Calculated properties

crystal, symmetry, case, functional, remark, result, measured
gas-phase dissociative ionization e⁻ + MoO2Et → MoO2 + C2H5⁺ + 2 e⁻, -, -, CCSD(T)//ωB97X-D3(BJ), not checked against measurements; some of this molecule's thresholds have a large triples correction, "E_th (thermochemical, 0 K) 11.25 eV", -
amorphous In-Ga-Zn oxide (In:Ga:Zn = 1:4:1), -, "O atom (bonded to 2 Ga and 1 Zn; 3.18 Å from the defect) at an O vacancy (charge +2; the missing O was bonded to 1 In and 2 Ga; nearest metals Ga at 2.4 Å, In at 2.5 Å, Ga at 2.9 Å, Ga at 2.9 Å and Ga at 3.3 Å)", HSE06 on r²SCAN geometries, such values missed their lab check; a learned potential made the glass, ¹⁷O C_Q 6.11 MHz, -
"unsaturated Si bond with three Si back-bonds near the SiO₂/Si₀.₇₅Ge₀.₂₅(001) interface, Si₀.₇₅Ge₀.₂₅ being strained to Si", -, "0.8 Å into the Si0.75Ge0.25 from interface 2, total charge -1, reaction: Si-H → H in one of that atom's back bonds", HSE06 + transition-state theory with a kT/h prefactor, "one path at one site in one model; a carrier stays in the bands, so the reacting atoms have another charge; this method missed its lab check", log10 of the ZPE-corrected forward rate constant in s⁻¹ at 125 °C -8.6; log10 of the ZPE-corrected forward rate constant in s⁻¹ at 400 °C 0.4; log10 of the ZPE-corrected reverse rate constant in s⁻¹ at 125 °C 9.5; log10 of the ZPE-corrected reverse rate constant in s⁻¹ at 400 °C 11.1, -
amorphous InGaZnO₄ generated with a cooling rate of 3 K/ps, -, "O atom (bonded to 2 In, 1 Ga and 1 Zn; 3.83 Å from the defect) at interstitial H (charge -1; as H on metal; nearest metals Zn at 1.8 Å, In at 2.0 Å, Zn at 2.1 Å, Ga at 3.1 Å and Ga at 3.4 Å)", DFT-r2SCAN, "such values missed their lab check; a learned potential made the glass; usually not the lowest form at this charge; includes a lasting rearrangement of the glass; the sign means little, as η is near 1", ¹⁷O C_Q -2.80 MHz; EFG asymmetry parameter η 0.92, -
diamond cubic Si, -, "defect pair of substitutional C and substitutional N, charge 0, spin 1/2, about C3v symmetry, nucleus: Si with 4 Si at 2.35 to 2.40 Å, 3.74 Å from the atom with the most spin, mean of 6 alike", PBEsol on HSE06 geometries, sensitive to the k-mesh; the isotropic part lacks core polarization, ²⁹Si isotropic hyperfine coupling constant -4.37 MHz; b(²⁹Si) (A∥ = a + 2b) -1.29 MHz, -
the Σ43 (335)[1-10] symmetric tilt grain boundary in bcc W, -, -, DFT-r2SCAN, -, minimum W-W distance 2.48 angstrom, -
β-phase Si₃N₄ (0001) surface with areal densities of 6.0 NH₂/nm² and 6.0 NH/nm², -, "band of the Si-N stretch of NH2 bonded to Hf and Si (mixed with the motion of the slab's own bonds; one mode per cell) at the reacting site after the step N-H* + Hf(NMe2)4 → N-Hf(NMe2)3* + HNMe2, 1.5 nm² per periodic cell", r²SCAN+rVV10, the product may have lower forms, "mean bond distance of the stretching bonds 1.760 angstrom; k_∥ (Cartesian, interatomic, along the bond) 16.8 eV/Å²; fraction of the band's vibrational character from the assigned motion 67 %", -
cubic Y₂O₃, -, "Ir dopant on an Y site, at the 8a Wyckoff position with 6 O nearest neighbours, average distance 2.28 Å", r²SCAN with HSE06 band edges, "spin-orbit coupling matters here, and is left out; less sure for a partly filled d or f shell; the host's gap may be too narrow", E(+3/+2) - E_VBM 1.03 eV; E_CBM - E(+3/+2) 4.62 eV; E(+2/+1) - E_VBM 1.83 eV; E_CBM - E(+2/+1) 3.83 eV; E(+1/0) - E_VBM 2.60 eV; donor ionization energy (+1/0) 3.05 eV, -
clean (0001) surface of ruthenium, -, "bis(cyclopentadienyl)ruthenium adsorbed on a full inhibitor layer of aniline (bound by aniline → C6H6N* + ½ H2; 1.9 per nm²), supercell area 1.57 nm², p_gas = 10 Pa", transition-state theory on rev-vdW-DF2//r²SCAN+rVV10, not checked against measurements; with estimated vibrations, "log10 θ_eq of the intact molecule at 250 °C, neglecting reactions -5.9", -
unsupported 8-cation-layer (001) slab cleaved from ferroelectric o-ZrO₂ (Pca21), -, "polar axis [001], positive face: F⁻ added, negative face: O → F, 1 each per 27 Å²", r²SCAN+rVV10, not checked against measurements, average bond length in cation layer 7 from the positive polar surface 2.149 angstrom; average bond length in cation layer 8 from the positive polar surface 2.101 angstrom, -
Pt₂Si, #139, at the r2SCAN equilibrium geometry, PBEsol + Boltzmann transport with a constant mean free path, not checked against measurements, "orbital MR (B ⊥ I, Bλ = 100 T nm, three-axis average) 0.83 %; orbital MR (B ⊥ I, Bλ = 1000 T nm, three-axis average) 22 %; orbital Δρ/ρ (B ∥ I, three-axis average, Bℓ = 100 T nm) 0.28 %; orbital Δρ/ρ (B ∥ I, three-axis average, Bℓ = 1000 T nm) 10 %", -
"MIM capacitor stack with an amorphous Ta₂O₅ dielectric, TiN(001) electrodes and 5.2 added O atoms per nm²", -, at interface 2, DFT-PBEsol, one small model of the interface; the same calculation in HSE06 failed its lab check on electron barriers, hole injection barrier from the electrode Fermi level into the oxide valence band 1.81 eV, -
lone Fe atom on free-standing graphene with a triangular tetravacancy (central C and its three neighbours missing) singly H-terminated at its 6 rim sites, -, -, r²SCAN+rVV10, not checked against measurements, through-sheet diffusion barrier from where the atom lands 1.00 eV, -
gas-phase ion-pair dissociation e⁻ + SnFCl₂ → SnCl₂⁺ + F⁻ + e⁻, -, -, PBE0-D3(BJ)//ωB97X-D3(BJ), not checked against measurements, "E_th (thermochemical, 0 K) 9.46 eV", -
Pd₂Si, #189, "unsupported (0001) film with a thickness of 0.19 nm, made, 1 atomic layer, both faces Pd/Si-terminated and cut 1.75 Å above the next Pd/Si layer", PBEsol on rescaled r²SCAN geometries, not checked against measurements, "energy ΔE above the bulk crystal at T = 0 K with diamond-phase Si as the reservoir for atoms in excess of stoichiometry 1.517 eV per atom; nominal-area surface energy γ (0 K, excess atoms at the chemical potential of bulk Si in the diamond structure) 1.69 J m-2", -
HBr adsorbate on a bare β-Mo₂N(001) slab, -, "not dissociated, surface concentration 0.69E14 cm-2", vdW-DF2, "the surface is metastable, as it has a lower form; at best metastable, as a reacted form is lower in r2SCAN+rVV10", length of the shortest adsorbate-to-surface Br-Mo bond 2.92 angstrom, -
a-Hf₂Si₂O₅N₂, -, "reaction Hf-N + NH3 → Hf-NH2 + H-N of one molecule with one Hf-N bond, at one 2.01 Å bond picked for a low transition state and for a low product, with the attacked Hf bonded to 4 O and 2 N, and the leaving N to 2 Si and 1 Hf at angles of 121° and 138° to the bond", PBE0-D3(BJ) on r²SCAN+rVV10 geometries, a learned potential made the glass; the attacked bond doesn't fully break, calculated zone-centre energy gap of the cell at the product geometry 5.31 eV, -
"Mo(110)-(2×1)-O (θ = 1/2, 3-fold hollow sites)", -, "surface O atom (bonded to 3 Mo, and to Ga of the adsorbate; 0.1 Å above the adsorbate-free surface's top heavy atom) beside intact adsorbed GaEt3, coverage 0.89 × 10¹⁴ cm⁻²", r²SCAN on r²SCAN+rVV10 geometries, "at best metastable, as a reacted form is lower", "ground-state q_Bader(O) -1.17 e; Bader charge on core-ionised O, counting the hole's positive charge -0.80 e", -
"In-Ga-Zn oxide (amorphous, 2:1:1 metal atomic ratio)", -, "O atom (bonded to 1 In, 1 Ga and 2 Zn; 2.67 Å from the defect) at an O vacancy holding one H (charge +1; as H on metal; the missing O was bonded to 2 In and 1 Ga; nearest metals In at 2.1 Å, In at 2.4 Å, Zn at 2.6 Å, Ga at 2.7 Å and Zn at 3.1 Å)", DFT-r2SCAN, "such values missed their lab check; a learned potential made the glass; the sign means little, as η is near 1", ¹⁷O C_Q -0.82 MHz; EFG asymmetry parameter η 0.93, -
gas-phase reaction CH3CH2NHCH3 → CH3NHCH2 + CH3, -, -, RPBE//PBE0-D3(BJ), -, molar enthalpy of reaction at 298 K 298.7 kJ mol⁻¹, -
layered hexagonal (held flat) Al0.83Sc0.17N with La on 12.5% of the cation sites, -, "stress-free, one quasi-random Al34Sc8La6N48 cell", DFT-r2SCAN, not checked against measurements, lattice constant a 3.518 angstrom; c 4.368 angstrom, -
a bilayer of WSSe (Se-W-S from the bottom) on MoSe2 in AbA BaB stacking, -, "sites lettered from the bottom, anions in capitals, strained to a common lattice", HSE06 on r²SCAN+rVV10 geometries, not checked against measurements, valence band maximum at the Γ point with respect to the top-surface vacuum level -6.064 eV; fraction of the VBM probability density in layer 1 from the bottom 15 %; fraction of the VBM probability density in layer 2 from the bottom 85 %; conduction band edge at a fraction 0.55 of the path from Γ to K with respect to the vacuum level above the slab -4.373 eV; projected weight of the lowest-energy conduction band state on layer 1 from the bottom 83 %; projected weight of the lowest-energy conduction band state on layer 2 from the bottom 17 %, -
(111) SrF₂ surface, -, "reaction Sr(CH3)* + F* + Al(CH3)3(g) → Sr(CH3)2* + AlF(CH3)2(g) at a top Sr atom (originally bonded to 7 F), 1.29 nm² slab cell", HSE06-D3(BJ)//r²SCAN+rVV10, not checked against measurements, reaction energy of ligand uptake 1.03 eV, -
Pt (557) surface, #225, "non-reconstructed, misoriented from the (111) plane", DFT-PBEsol, not checked against measurements, workfunction 5.77 eV, Pt (Fm-3m): work function 5.7 eV (approximate value)